Computed values

* Co₃FeNi (R3m): MEAM (force field) (remark: without LO-TO splitting) highest phonon wavenumber at q = 0 (without LO–TO splitting) 281 cm-1
* F₂Li (Cmce), using the AgF₂ cell parameters: rVV10 ⟨d_NN⟩ 1.941 Å, mean distance d_avg of the 4 nearest atoms from the Li site 1.941 Å